With PBEsol on r2SCAN geometries, we obtain for solute Sn atoms in orthorhombic iridium monosilicide [Pnma, no. 62] (rich limits set by the pure elements or spontaneous vacancies, ignoring other compounds) (remark: the same calculation in r2SCAN missed its lab check; this route is in doubt) an activation energy for Si-vacancy-mediated diffusion at equilibrium under Ir-rich conditions, referenced to the most stable site of 3.38 eV and an equilibrium activation energy Q for diffusion via Si vacancies in the Si-rich limit, measured from its lowest-energy site of 5.47 eV.

Calculations on solute Cd atoms in orthorhombic titanium disilicide [Fddd, no. 70] (rich limits set by the pure elements or spontaneous vacancies, ignoring other compounds) with optB86b-vdW on r2SCAN geometries (remark: the same calculation in r2SCAN missed its lab check) yield an activation energy for Si-vacancy-mediated diffusion at equilibrium under Ti-rich conditions, referenced to the most stable site of 2.11 eV and an equilibrium activation energy Q for diffusion via Si vacancies in the Si-rich limit, measured from its lowest-energy site of 2.94 eV.

Calculations on solute Sn atoms in orthorhombic rhodium monosilicide [Pnma, no. 62] (rich limits set by the pure elements or spontaneous vacancies, ignoring other compounds) with r²SCAN (remark: this method missed its lab check) yield an activation energy for Si-vacancy-mediated diffusion at equilibrium under Rh-rich conditions, referenced to the most stable site of 2.46 eV and an equilibrium activation energy Q for diffusion via Si vacancies in the Si-rich limit, measured from its lowest-energy site of 4.15 eV.

With PBEsol on r2SCAN geometries, we obtain for solute Pd atoms in cubic nickel disilicide [Fm-3m, no. 225] (rich limits set by the pure elements or spontaneous vacancies, ignoring other compounds) (remark: the same calculation in r2SCAN missed its lab check; may not be converged with the cell's size; this route is in doubt) an activation energy for Si-vacancy-mediated diffusion at equilibrium under Ni-rich conditions, referenced to the most stable site of 2.03 eV and an equilibrium activation energy Q for diffusion via Si vacancies in the Si-rich limit, measured from its lowest-energy site of 2.70 eV.

Calculations on dissolved Be in TiSi [Pnma] (rich limits set by the pure elements or spontaneous vacancies, ignoring other compounds) with optB86b-vdW on r2SCAN geometries (remark: the same calculation in r2SCAN missed its lab check) yield an activation energy for Si-vacancy-mediated diffusion at equilibrium under Ti-rich conditions, referenced to the most stable site of 3.94 eV and an equilibrium activation energy Q for diffusion via Si vacancies in the Si-rich limit, measured from its lowest-energy site of 5.48 eV.

Calculations on solute Ir atoms in orthorhombic zirconium disilicide [Cmcm, no. 63] (rich limits set by the pure elements or spontaneous vacancies, ignoring other compounds) with RPBE on r2SCAN geometries (remark: the same calculation in r2SCAN missed its lab check) yield an activation energy for Si-vacancy-mediated diffusion at equilibrium under Zr-rich conditions, referenced to the most stable site of 1.64 eV and an equilibrium activation energy Q for diffusion via Si vacancies in the Si-rich limit, measured from its lowest-energy site of 3.22 eV.

Calculations on solute Pd atoms in cubic cobalt disilicide [Fm-3m, no. 225] (rich limits set by the pure elements or spontaneous vacancies, ignoring other compounds) with r²SCAN (remark: this method missed its lab check; this route is in doubt) yield an activation energy for Si-vacancy-mediated diffusion at equilibrium under Co-rich conditions, referenced to the most stable site of 3.47 eV and an equilibrium activation energy Q for diffusion via Si vacancies in the Si-rich limit, measured from its lowest-energy site of 5.34 eV.

With PBEsol on r2SCAN geometries, we obtain for solute Mo atoms in cubic ruthenium monosilicide [Pm-3m, no. 221] (rich limits set by the pure elements or spontaneous vacancies, ignoring other compounds) (remark: the same calculation in r2SCAN missed its lab check; this route is in doubt) an activation energy for Si-vacancy-mediated diffusion at equilibrium under Ru-rich conditions, referenced to the most stable site of 4.77 eV and an equilibrium activation energy Q for diffusion via Si vacancies in the Si-rich limit, measured from its lowest-energy site of 7.53 eV.